Computed values

Q: What does PBEsol give for TiScLa₂O₆ (010) (P2₁/c) (slab thickness = 5.7 Å) (remark: doubtful: the result may have an error that comes from the set-up or the analysis)?
A: The largest spin moment on one atom is 0.369 μB.

Q: What does OFR2 give for Be3Cd12AsSe14 (I-4) (remark: doubtful: the moment doesn't fit the electron count, so bands are partly filled on this k-mesh)?
A: The largest spin moment on one atom is 0.183 μB.

Task: estimate the PBEsol+SOC result for a neutral Zr vacancy in CaHe2ZrF6 (Fm-3m) (40-atom cell) (remark: doubtful: the cell's symmetry or starting geometry may have kept it from a lower structure).
Answer: largest spin moment on one atom 0.585 μB

Q: What does HSE06 give for Sr3CoZnO6 (R-3c)?
A: The largest spin moment on one atom is 1.043 μB.

Q: What does HISS give for TmNaS₂ (R3̄m)?
A: The largest spin moment on one atom is 1.992 μB.

Q: What does EV93 give for VCaAs₂O₈ (100) (C2/m) (slab thickness = 4.0 Å)?
A: The largest spin moment on one atom is 0.094 μB.

Task: estimate the EV93 result for the point defect Mo_Mg in trirutile-type Ta₂MgO₆ (1 of 4 replaced) (remark: doubtful: differences from other cells or methods may come from unequal k-meshes, smearings or other settings).
Answer: largest spin moment on one atom 1.733 μB

Q: What does r²SCAN+rVV10 give for tavorite-type CoLiSO₄F?
A: The largest spin moment on one atom is 2.669 μB.